With ωB97M-V//ωB97X-D3(BJ), we obtain for the ligand redistribution MoF6(g) + Al(CH3)2Cl(g) → MoClF5(g) + Al(CH3)2F(g) (remark: not checked against measurements) a ΔH_rxn at 298 K of 11.4 kJ/mol, a reaction free energy ΔG at 100 °C and 1 bar of 5.2 kJ/mol, a reaction free energy ΔG at 200 °C and 1 bar of 3.6 kJ/mol, a reaction free energy ΔG at 300 °C and 1 bar of 2.0 kJ/mol and a reaction free energy ΔG at 400 °C and 1 bar of 0.4 kJ/mol.

Calculations on one He atom in a-SiBCN containing 8 at.% H (Si28B24N54C8H10 cell) (at one cell's bottleneck, in a ring of 3 Si, 4 B, 1 C and 6 N atoms, centred 1.46 Å from the nearest atom of the undisturbed glass, closest contact He to H 1.74 Å) with PBE0-D3(BJ) on r2SCAN+rVV10 geometries (remark: not checked against measurements; the glass is a bond-switching model) yield an activation energy of permeability (peak of the lowest-barrier path across the glass, gas-phase reference) of 0.42 eV and a diffusion barrier (highest point on the lowest-barrier path through the glass, relative to the lowest-energy site) of 0.47 eV.